| Crystal | Space group | Case | Functional | Result |
|---|---|---|---|---|
| WNb2C3 | P-3m1 | at 7.5 GPa | LDA (VWN) | density of states within about 0.2 eV of the Fermi level 0.401 states/eV per atom |
| MgPb | P4/mmm | - | DFT (LDA) | density of states within about 0.2 eV of the Fermi level 0.417 states/eV per atom; mean Fermi velocity 12.84 10⁵ m/s |